Calculated properties

According to DFT (r2SCAN), F at the Σ3 (111)[1-10] symmetric tilt grain boundary in fcc Ir (one solute atom per 0.77 nm²) (remark: not checked against measurements) has a free-surface segregation energy from a substitutional site in bulk Ir (negative if bound) (solute left where the cleavage finds it) of -2.85 eV.